Calculated properties

We ran rev-vdW-DF2 on an ordered monolayer of the aminosilane C15H35NSi (O-H* + R-SiMe2(NMe2) → O-SiMe2R* + HNMe2, R = undecyl) on 4H-SiC(0001), with one OH on each top Si atom (2.04 molecules per nm², 1 per cell) (remark: this kind of calculation missed its lab check; on the hexagonally stacked one of this polytype's two terraces; such tilts were far too large) and found that its cant angle of the chains from the surface normal is 64 deg. When an ordered monolayer of the carboxylic acid C12H24O2 (R-COOH → RCOO* + H*, R = undecyl, H* on a surface anion) on clean rutile SnO2(110) (packing density 2.33 molecules/nm², 1 per supercell) is calculated with rev-vdW-DF2 (remark: this kind of calculation missed its lab check; sensitive to the slab's thickness; such tilts were far too large), the cant angle of the chains from the surface normal is 67 deg.